First-principles data

According to r2SCAN, Ta₃NbV₂C₆ (space group #156) has a V/N of 10.4 Å³ per atom.
According to r2SCAN, Na₄RaP₂ (space group #166) (-1% uniaxial strain along [1-100]) has a V/N of 26.1 Å³ per atom.